Calculated properties

Crystal, Space group, System, Theory, Remark, E_f [eV]
ordered GaTe₀.₁₂₅Se₀.₇₅S₀.₁₂₅, #156, "neutral vacancy on the Se sublattice (site 2 of 6), 48-atom cell, from the pure elements", r2SCAN+rVV10, -, 3.31
PdAl₅, #140, "neutral N interstitial defect, 48-atom cell, Al-rich", revTPSS, doubtful: it includes the strain energy of another functional's geometry, -1.39
K2Li2PbO4, C2/m, "neutral F interstitial, 27-atom cell, from the pure elements", LDA, doubtful: it includes the strain energy of another functional's geometry, -0.99
AuSnBi, #216, "neutral Bi antisite on the Sn site, 24-atom cell, from the pure elements", PBEsol, -, 0.08
AuAg₂, #141, "neutral vacancy on the Ag sublattice (next to 8 Ag and 4 Au), 24-atom cell, Ag-rich", LDA, doubtful: it includes the strain energy of another functional's geometry, 1.49
Ca₉Bi₃N₂, #164, "neutral C interstitial defect, 28-atom cell, from the pure elements", PBEsol, -, -0.33
MgCd₂Zn₃Se₆, #156, "neutral vacancy on the Se sublattice (site 5 of 6), 36-atom cell, from the pure elements", PET-OMat-S (machine-learned potential), -, 3.33
Rb₂CrH₅, #123, "neutral vacancy on the Rb sublattice, 32-atom cell, from the pure elements", r2SCAN+rVV10, not the ground state, 3.92
Ta₅WAl₂C₄, #164, "neutral vacancy on the W sublattice, 48-atom cell, from the pure elements", HSE06, doubtful: it includes the strain energy of another functional's geometry, 1.07
Au3Ag7Sn, P3m1, "neutral Ag-on-Au antisite, 33-atom cell, from the pure elements", HSE06, doubtful: it includes the strain energy of another functional's geometry, 0.07
In5GaSb6, P2, "neutral Sb vacancy (next to 4 In), 24-atom cell, from the pure elements", LAK, doubtful: it includes the strain energy of another functional's geometry, 2.08
RbLi₂InCl₆, #148, "neutral In self-interstitial, 30-atom cell, from the pure elements", PBEsol, -, 1.43
Ta₃W₅C₃N₅, #6, "neutral vacancy on the N sublattice (site 1 of 5), 32-atom cell, from the pure elements", HSE06, doubtful: it includes the strain energy of another functional's geometry, 1.24
Zr₃C₂S, #194, "neutral vacancy on the C sublattice, 48-atom cell, from the pure elements", HSE06, doubtful: it includes the strain energy of another functional's geometry, 2.56
ScCu₃Ga₂, #194, "neutral H interstitial defect, 36-atom cell, from the pure elements", PET-OMAD-S (machine-learned potential), -, -0.36
BaMgCu, #129, "neutral vacancy on the Mg sublattice, 24-atom cell, from the pure elements", PBEsol, -, 1.11
Sn2Ge6SeTe7, P1, "neutral Sn interstitial, 32-atom cell, from the pure elements", HSE06, doubtful: it includes the strain energy of another functional's geometry, 2.81
Y₃PdIn₅, #157, "neutral vacancy on the In sublattice (12-fold site), 27-atom cell, from the pure elements", PBEsol, -, 1.84
CdAl₄P₄Se, #160, "neutral Al self-interstitial, 40-atom cell, from the pure elements", SevenNet-l3i5+D3(BJ) (machine-learned potential), -, 2.02
CdZnSnSe4, I-4, "neutral O interstitial, 35-atom cell, from the pure elements", PBEsol+D3(BJ), doubtful: it includes the strain energy of another functional's geometry, -0.28
Mg3RuRh2Sn3, P-62m, "neutral Mg interstitial, 27-atom cell, from the pure elements", r2SCAN, -, 1.54
MgNi₉Sb₂, #123, "neutral vacancy on the Sb sublattice, 48-atom cell, from the pure elements", r2SCAN, doubtful, 2.73
ordered AlAs₀.₂₅Sb₀.₇₅, #121, "neutral vacancy on the As sublattice, 32-atom cell, from the pure elements", optB86b-vdW, doubtful: it includes the strain energy of another functional's geometry, 3.55
Pt₄Pd₃Ni, #12, "neutral Ni antisite on the Pd site (next to 2 Ni, 2 Pd and 8 Pt), 32-atom cell, from the pure elements", r2SCAN, -, -0.23
SrMgAgAl2, Imm2, "neutral Sr vacancy, 25-atom cell, from the pure elements", r2SCAN, -, 3.26
Zr₃PdZn₂, #123, "neutral Zr antisite on the Zn site, 24-atom cell, from the pure elements", r2SCAN+rVV10, -, 1.03
TiMoAlN, #164, "neutral Al antisite on the Ti site, 32-atom cell, from the pure elements", r2SCAN+SOC, -, 1.96
ZrSn₃S₅Se₃, #156, "neutral Se antisite on the Sn site (site 3 of 3), 36-atom cell, from the pure elements", r2SCAN+rVV10, doubtful: it includes the strain energy of another functional's geometry, 2.15
IrCo5Al2, Amm2, "neutral Al-on-Co antisite (site 1 of 3), 32-atom cell, from the pure elements", vdW-DF2, doubtful: it includes the strain energy of another functional's geometry, -0.36
Zr2TiNbN4, P4mm, "neutral N vacancy (next to 1 Ti and 5 Zr), 32-atom cell, from the pure elements", r2SCAN, -, 3.58
PdAgTl₂Cl₆, #225, "neutral Tl antisite on the Ag site, 40-atom cell, from the pure elements", PBEsol, -, -0.41
TaMo₂SnS₈, #187, "neutral vacancy on the Mo sublattice, 36-atom cell, from the pure elements", rev-vdW-DF2, -, 5.58